Within PBEsol, La$_2$Se$_3$ in P2$_1$/m, monoclinic is found to have a lowest zone-center optical phonon frequency (negative if imaginary) of 55.70 cm⁻¹, an average lattice thermal conductivity at 300 K of 2.424 W/m·K and a mean phonon thermal conductivity κ$_{ph}$ at 300 K, excluding phonon-isotope scattering of 2.443 W/m·K.

Au$_2$CNV$_4$ in P$\bar{3}$m1, trigonal was studied in PET-OMAD-S (machine-learned potential), where its lowest zone-center optical phonon frequency (negative if imaginary) equals 59.15 cm⁻¹.

InSb in P4/nmm, tetragonal was studied in LDA, where its lowest zone-center optical phonon frequency (negative if imaginary) equals 45.58 cm⁻¹.

CsNa$_2$NbO$_4$ in I$\bar{4}$2m, tetragonal was studied in HSE06, where its lowest zone-center optical phonon frequency (negative if imaginary) equals 91.40 cm⁻¹.

Within r2SCAN, Ba$_2$CuGe$_6$Ni in Amm2, orthorhombic (under an applied pressure of 8 GPa) is found to have a lowest zone-center optical phonon frequency (negative if imaginary) of 88.40 cm⁻¹.

Within rev-vdW-DF2, Al$_3$GaP$_3$Sb in P3m1, trigonal is found to have a lowest zone-center optical phonon frequency (negative if imaginary) of 48.98 cm⁻¹.

AsGaInSb in Pm, monoclinic was studied in SevenNet-l3i5 (machine-learned potential), where its lowest zone-center optical phonon frequency (negative if imaginary) equals 39.06 cm⁻¹.

Within r2SCAN, Mn$_2$Ni$_3$RuSc$_2$ in Fmmm, orthorhombic is found to have a lowest zone-center optical phonon frequency (negative if imaginary) of 83.01 cm⁻¹.

Within PBEsol, CsLi2As in Pmmn is found to have a lowest zone-center optical phonon frequency (negative if imaginary) of 32.21 cm⁻¹.

Within vdW-DF, CuO in P42/mmc is found to have a lowest zone-center optical phonon frequency (negative if imaginary) of 153.1 cm⁻¹.

AgPbBi in C2/m was studied in PBEsol (remark: doubtful: the cells may differ in a second way, such as a distortion that only some of them made, so their differences needn't come from the stated change), where its lowest zone-center optical phonon frequency (negative if imaginary) equals 35.27 cm⁻¹.

PtTa$_5$ in C2/m, monoclinic was studied in SevenNet-0 (machine-learned potential), where its lowest zone-center optical phonon frequency (negative if imaginary) equals 48.36 cm⁻¹.

Within SevenNet-l3i5 (machine-learned potential), Sb$_3$Se$_2$ in R$\bar{3}$m, rhombohedral ((0001) biaxial strain, ε = -2.4%) is found to have a lowest zone-center optical phonon frequency (negative if imaginary) of 19.72 cm⁻¹.

Within HSE06, AgMgZr in P6$_3$/mmc, hexagonal is found to have a lowest zone-center optical phonon frequency (negative if imaginary) of 68.02 cm⁻¹.

Within r2SCAN, InS$_2$Y in P6$_3$/mmc, hexagonal is found to have a lowest zone-center optical phonon frequency (negative if imaginary) of 32.11 cm⁻¹.

Within HSE06, Al$_2$GaN$_6$Sc$_3$ in P3m1, trigonal is found to have a lowest zone-center optical phonon frequency (negative if imaginary) of 78.56 cm⁻¹.

Cl$_6$SnZr in R$\bar{3}$, rhombohedral was studied in HSE06, where its lowest zone-center optical phonon frequency (negative if imaginary) equals 27.20 cm⁻¹.

Mg2GeO4 in P-3m1 was studied in rigid-ion Morse (force field), where its lowest zone-center optical phonon frequency (negative if imaginary) equals 48.14 cm⁻¹.

Within EAM (force field), FePdPtTa in I$\bar{4}$m2, tetragonal ((001) biaxial strain, ε = -2%) (remark: doubtful: it relaxed to a cell whose proportions differ from the given one's by over 8%) is found to have a lowest zone-center optical phonon frequency (negative if imaginary) of 109.9 cm⁻¹.

Within PBEsol, S$_4$SnZr in I$\bar{4}$, tetragonal is found to have a lowest zone-center optical phonon frequency (negative if imaginary) of 58.64 cm⁻¹, an ε$_∞$ (isotropic average) of 6.136 and a directionally averaged long-wavelength refractive index of 2.477.

Within SOGGA, Be2SSe in P-4m2 (at 4.5 GPa) is found to have a lowest zone-center optical phonon frequency (negative if imaginary) of 173.2 cm⁻¹.

GeMoO$_2$ in C2/m, monoclinic ((010) biaxial strain, ε = -2%) was studied in r2SCAN, where its lowest zone-center optical phonon frequency (negative if imaginary) equals 75.24 cm⁻¹.

F$_6$NiSr in R$\bar{3}$m, rhombohedral (under an applied pressure of 16 GPa) was studied in r2SCAN, where its lowest zone-center optical phonon frequency (negative if imaginary) equals -117.2 cm⁻¹.

BaMgOS in P6$_3$mc, hexagonal was studied in PBEsol+U+D4, where its lowest zone-center optical phonon frequency (negative if imaginary) equals 53.92 cm⁻¹, its ε$_∞$ (isotropic average) equals 4.201, its directionally averaged long-wavelength refractive index equals 2.050 and its linear birefringence (e-ray index minus o-ray index) equals -0.097.